First-principles data

Y3Ag2Au (P4/mmm, tetragonal)
functional: r²SCAN
shear modulus μ: 31.7 GPa
modulus of elasticity in tension: 83.8 GPa
Poisson's ratio (μ): 0.32
mass density: 7.99 g/cm3
B: 79.4 GPa
universal anisotropy index A^U: 0.06